Calculated properties

Formula & Symmetry & System & Theory & Remark & Result \\
\hline
SnGe7C2 & I-4m2 & (100) surface, 5.6 Å film & DFT-PBEsol & doubtful: the cells may differ in a second way, such as a distortion that only some of them made, so their differences needn't come from the stated change & DOS within ~0.2 eV of EF 0.344 states/eV per atom \\
Ti₃Pt₅ & P4/mmm, #123 & (110) facet, 4.7 Å thick layer & hybrid DFT (HSE06) & - & E_vac − EF 4.5 eV \\